First-principles data

The etch step (*Si)Ge(OH)3 + H2O(g) → *SiH + Ge(OH)4(g) (H2O breaking the last Ge-Si back bond) on Si(111):H with one H per top Si (periodic surface cell, 1.15 nm² in area) was studied in ωB97M-V//r2SCAN+rVV10 with a CCSD(T) cluster correction (remark: not checked against measurements), where its binding energy of the reactant on the surface before reaction (negative if bound) equals -0.45 eV, its ΔE (separated reactants → separated products) equals 0.21 eV, its energy change from the separated reactants to the products as adsorbed, desorption not included equals -0.04 eV and its energy to desorb the gaseous product equals 0.25 eV.
The etch step (*O)SiF3 + PF3(g) → *OPF2 + SiF4(g) (PF3 breaking the last Si-O back bond; once the site has reacted with 2 HF) on amorphous SiO<sub>2</sub> surface bearing 4.1 OH per square nanometer (scission of the 1.60 Å bond at the Si with starting bonds Si-F 1.56, 1.57, 1.57 Å and Si-O 1.60 Å, in-plane cell area 1.45 nm²) was studied in HSE06-D3(BJ)//r2SCAN+rVV10 (remark: not checked against measurements; one patch of a glass that a learned potential made; one site of one small amorphous model; the surface is metastable, as it has a lower form), where its initial-state adsorption energy E<sub>ad</sub> (negative for binding) equals -0.33 eV, its ΔE<sub>rxn</sub> with reactants and products at infinite separation equals 0.37 eV, its overall reaction energy at the best site identified (reactants and products both separated) equals 0.06 eV and its energy of reaction from infinitely separated reactants to surface-bound products prior to desorption equals 0.14 eV.